DFT results

Within DFT-r2SCAN, an O atom (bonded to 2 In, 1 Ga and 1 Zn at 1.85 to 2.39 Å) in InGaZnO4 in a low-density amorphous state at 5.53 g/cm³ (defect-free, melt-quenched sample 4) (remark: such values missed their lab check; a learned potential made the glass) is found to have a ¹⁷O quadrupolar coupling constant C_Q of -3.33 MHz and an electric field gradient asymmetry parameter of 0.66.